## Co-Cu-Sn compound CoCu3Sn4 (P4/mmm)
r2SCAN meta-GGA results
density: 8.570 g/cm³
mean distance to the nearest neighbour: 2.818 Å
lattice constant a: 3.154 Å
lattice constant c: 14.11 Å
mean distance from the Sn site to its 14 nearest neighbours: 3.031 Å

## YbCuIn2 (Cmcm)
r2SCAN meta-GGA results
density: 8.985 g/cm³
mean distance to the nearest neighbour: 2.775 Å
lattice constant a: 4.367 Å
lattice constant b: 10.64 Å
lattice constant c: 7.417 Å
mean distance from the Cu site to its 9 nearest neighbours: 2.862 Å